Computed values

With HSE06, we obtain for Ni1 Pd1 Si4 (space group P4/mmm, no. 123) (remark: doubtful: it includes the strain energy of another functional's geometry) a mixing energy relative to NiSi2 and PdSi2 in the Fm-3m structure of 15.35 meV atom⁻¹.